Calculated properties

| crystal | system | method | remark | result |
|---|---|---|---|---|
| gaseous MoCpMe(CO)3 | name: tricarbonyl(cyclopentadienyl)(methyl)molybdenum | binary-encounter-Bethe (BEB) theory on Hartree-Fock orbitals with an ωB97M-V threshold | not checked against measurements; Hartree-Fock's electronic state may differ from DFT's | total electron ionization cross section at 50 eV 23.7 Å²; total electron ionization cross section at 70 eV 25.7 Å²; total electron ionization cross section at 100 eV 25.5 Å²; total electron ionization cross section at 200 eV 20.9 Å²; total electron ionization cross section at 500 eV 12.6 Å²; total electron ionization cross section at 1000 eV 7.71 Å² |
| NO adsorbed on amorphous SiO2 with 4.1 Si-CH3 per nm² | coverage 0.69 per nm², intact | r²SCAN+rVV10 | one small patch, and a learned potential made the glass; at best metastable, as a reacted form is lower in r2SCAN+rVV10 | smallest interatomic distance between non-bonded adsorbate N and surface O atoms 2.88 Å; maximum adsorption-induced N–O bond length change 0.001 Å |
| the reaction Al(N(CH3)2)F* → AlF* + N(CH3)2* on Al-terminated γ-TiAl(110) | - | rev-vdW-DF2 | - | Al-N bond length in the transition state (breaking bond) 3.29 Å; TS imaginary mode frequency with a frozen slab (absolute value) 75 cm-1; Q_ads^TS (Bader, net) -1.04 e; ΔZPE‡ (forward) -0.04 eV |
| aqueous reaction Sn(OH)3-OSi(OH)3 + H3PO4 (Sn–O cleavage, Sn silicate cluster model) | with 3 extra explicit water molecules and 1 M etchant, route where the new group first attaches to the metal | r²SCAN-D4/SMD//B3LYP-D4 | this method missed its lab check; includes the metal's uptake of water; the metal may hold too few waters; forms with a further bridge, which can be much lower, were left out | Gibbs free energy of the reactant complex relative to the separated reactants at 25 °C -36.0 kJ mol⁻¹; free energy of the Sn–O bond-forming transition state TS1 relative to the isolated reactants at 25 °C -15.9 kJ mol⁻¹; relative free energy ΔG of IM1 at 25 °C (bond still intact, new ligand other than water at the metal centre, separated reactants taken as zero) -81.3 kJ mol⁻¹; free energy of the second transition state (2 hydrogen transfers) with respect to the isolated reactants at 25 °C -60.1 kJ mol⁻¹; G_rel of intermediate 2 after coordination of a new non-water ligand to the metal and before bond cleavage (25 °C, reference: separated reactants) -59.0 kJ mol⁻¹; relative Gibbs energy of the post-reaction complex (25 °C, separated reactants as zero) -63.7 kJ mol⁻¹ |
| sapphire (Al2O3) | H-on-O substitution (H_O), q = -1, H relaxed into a vacancy–H_i-like complex, phonon–electron scattering omitted, n_def = 1 × 10^20 cm^-3, directional avg. | HSE06 (partly with r²SCAN force constants) + T-matrix and Boltzmann transport | the same calculation in r2SCAN missed its lab check on dopants that give free carriers | κ_lat at 300 K with the defects modeled as pure mass disorder 37.0 W/m-K |
| gas-phase dissociative ionization e⁻ + triaz → (CH3)2CHNNNC(CH3)2⁺ + H + 2 e⁻ | parent molecule: the neutral radical of the 1,3-diisopropyltriazenido ligand | B2GP-PLYP-D3(BJ)//ωB97X-D3(BJ) | not checked against measurements | Eth (thermochemical, 0 K) 9.03 eV |
| S-substitutional Mn in freestanding ML 2H-WS2 | - | dielectric-dependent range-separated hybrid r²SCAN | such values missed their lab check | (+1/0) thermodynamic transition level above the valence band edge 0.55 eV; (+1/0) thermodynamic transition level below the conduction band edge 2.38 eV; (+1/0) transition level referenced to vacuum -5.88 eV; (0/-1) thermodynamic transition level above the valence band edge 2.51 eV; (0/-1) thermodynamic transition level below the conduction band edge 0.42 eV; (0/-1) transition level referenced to vacuum -3.92 eV |
| sinoite (Si2N2O) | C–H complex (C_N–H_i), charge -1, spin 1/2, about C1 symmetry, nucleus: Si with 1 O at 1.64 Å, 2 N at 1.73 to 1.74 Å and 1 C at 1.77 Å, 2.21 Å from the atom with the most spin | r²SCAN on HSE06 geometries | this charge is never the stable one; the isotropic part lacks core polarization | isotropic HFCC of ²⁹Si -9.78 MHz; axial component b of the ²⁹Si hyperfine tensor (A∥ = a + 2b) -2.31 MHz |